First-principles data

When gallium-site molybdenum in D03 Fe₃Ga in Fm3̄m (1 in every 8 substituted) is calculated with PBEsol, the density of electronic states g(E) within roughly 0.4 eV on either side of the Fermi level is 0.962 states/eV per atom, the spin polarization ratio near the Fermi energy is -19.92 %, the total magnetic moment per cell is 44.99 μ_B and the maximum site-projected spin moment is 2.524 μ_B.
We ran optB88-vdW on tellurium-site bismuth in 1T-NbTe₂ (doped with 5.56% bismuth) (remark: doubtful: the cells may differ in a second way, such as a distortion that only some of them made, so their differences needn't come from the stated change) and found that its density of electronic states g(E) within roughly 0.4 eV on either side of the Fermi level is 0.502 states/eV per atom.
We ran SCAN+rVV10 on S substituting for Te in 1T-HfTe2 in P-3m1 (1 in 18) and found that its density of electronic states g(E) within roughly 0.4 eV on either side of the Fermi level is 0.205 states/eV per atom.
When copper-site gold (site 3 of 4) in MgY₃Cu₈ in Cm (1 in every 24 substituted) is calculated with HISS, the density of electronic states g(E) within roughly 0.4 eV on either side of the Fermi level is 0.450 states/eV per atom.
We ran r2SCAN-L on palladium-site tin (4-fold site) in Pd₂Si in P31m (1 in every 18 substituted) and found that its density of electronic states g(E) within roughly 0.4 eV on either side of the Fermi level is 0.254 states/eV per atom.
We ran r2SCAN on WSn₃S₄Se₄ in R3m and found that its density of electronic states g(E) within roughly 0.4 eV on either side of the Fermi level is 0.396 states/eV per atom.
When a neutral Si interstitial in Mg2LaSi2 in P4/mmm (40-atom cell) is calculated with HSE06, the density of electronic states g(E) within roughly 0.4 eV on either side of the Fermi level is 0.272 states/eV per atom.
We ran PBEsol on VMoO5 in Cm and found that its density of electronic states g(E) within roughly 0.4 eV on either side of the Fermi level is 0.270 states/eV per atom.